Calculated properties

## MgZn4Se2Te3 in R3m, #160
rev-vdW-DF2 results
hole mass (harmonic mean over directions): 0.223 m_e

## Ba3Sr3As2PBr3 in Cm
r2SCAN results
remark: doubtful
hole mass (harmonic mean over directions): 2.363 m_e

## YHS2 in Pmn21, #31
rVV10 results
hole mass (harmonic mean over directions): 0.708 m_e
shear modulus (Hill average): 17.82 GPa
Young's modulus (Hill average): 44.73 GPa
highest zone-centre vibration of the computed cell: 2529 cm⁻¹
Poisson's ratio (Hill average): 0.255

## Cs3KPb4O6 in R3
r2SCAN results
hole mass (harmonic mean over directions): 0.411 m_e
highest zone-centre vibration of the computed cell: 591.3 cm⁻¹
energy of mixing from K2Pb2O3 and Cs2Pb2O3 in the I213 structure: 11.23 meV/atom